According to r²SCAN, an O atom (bonded to 2 In and 1 Ga; 3.45 Å from the defect) at an O vacancy with one H 2.8 Å away (charge -1; as H on metal; the missing O was bonded to 3 In; the metals nearest to the vacant site are In at 1.9 Å, In at 2.0 Å, In at 2.5 Å, In at 3.1 Å and In at 3.2 Å) in amorphous In-Ga-Zn-O (In:Ga:Zn = 4:2:3) (remark: such values missed their lab check; a learned potential made the glass; metals trap two of the electrons, and in HSE06 such forms are almost never as stable as charge +1) has an electric quadrupole coupling constant C_Q of the O-17 nucleus of 5.15 MHz and a quadrupole asymmetry parameter η of 0.37.

At the HSE06 on r2SCAN geometries level, an O atom (bonded to 3 Ga; 3.24 Å from the defect) at interstitial H (charge +1; as a hydroxyl; nearest metals Ga at 2.3 Å, Ga at 2.6 Å, In at 2.7 Å, Ga at 2.8 Å and In at 3.0 Å) in amorphous In-Ga-Zn-O (In:Ga:Zn = 1:2:1) (remark: such values missed their lab check; a learned potential made the glass) shows an electric quadrupole coupling constant C_Q of the O-17 nucleus of 5.77 MHz.

At the r²SCAN level, an O atom (bonded to 2 In, 1 Ga and 1 Zn; 2.95 Å from the defect) at interstitial H (charge -1; as H on metal; nearest metals Zn at 1.6 Å, In at 2.0 Å, In at 2.7 Å, Ga at 3.1 Å and In at 3.4 Å) in amorphous In-Ga-Zn-O (In:Ga:Zn = 3:1:1) (remark: such values missed their lab check; a learned potential made the glass; usually not the lowest form at this charge) shows an electric quadrupole coupling constant C_Q of the O-17 nucleus of 1.69 MHz and a quadrupole asymmetry parameter η of 0.84.

According to r²SCAN, an O atom (bonded to 4 Zn at 1.97 to 2.00 Å) in amorphous In-Ga-Zn-O (In:Ga:Zn = 1:3:6) (defect-free, melt-quenched sample 7) (remark: such values missed their lab check; a learned potential made the glass) has an electric quadrupole coupling constant C_Q of the O-17 nucleus of 1.73 MHz and a quadrupole asymmetry parameter η of 0.55.